When a 5-layer stack of BN in Ab Ba Ac Ba Ab stacking (site letters run upward through the stack, cations lowercase and anions uppercase) is calculated with HSE06 on r2SCAN+rVV10 geometries (remark: not checked against measurements), the conduction band minimum relative to the vacuum above (at M) is -0.983 eV, the share of the conduction band minimum on layer 1 from the bottom is 6 %, the share of the conduction band minimum on layer 2 from the bottom is 21 %, the share of the conduction band minimum on layer 3 from the bottom is 44 %, the share of the conduction band minimum on layer 4 from the bottom is 21 % and the share of the conduction band minimum on layer 5 from the bottom is 6 %.
We ran HSE06 on r2SCAN+rVV10 geometries on a 5-layer stack of WSe2 in AbA CaC AbA BaB AbA stacking (sites lettered from the bottom, anions in capitals) (remark: not checked against measurements) and found that its conduction band minimum relative to the vacuum above (at 0.53 of the way from Γ to K) is -3.627 eV, its share of the conduction band minimum on layer 1 from the bottom is 7 %, its share of the conduction band minimum on layer 2 from the bottom is 24 %, its share of the conduction band minimum on layer 3 from the bottom is 31 %, its share of the conduction band minimum on layer 4 from the bottom is 27 % and its share of the conduction band minimum on layer 5 from the bottom is 10 %.
We ran HSE06 on r2SCAN+rVV10 geometries on a 5-layer stack of MoS2 in AbA CaC BcB CaC AbA stacking (site letters run upward through the stack, cations lowercase and anions uppercase) (remark: not checked against measurements) and found that its conduction band minimum relative to the vacuum above (at K) is -4.320 eV, its share of the conduction band minimum on layer 1 from the bottom is 0.00 %, its share of the conduction band minimum on layer 2 from the bottom is 0.00 %, its share of the conduction band minimum on layer 3 from the bottom is 100 %, its share of the conduction band minimum on layer 4 from the bottom is 0.00 % and its share of the conduction band minimum on layer 5 from the bottom is 0.00 %.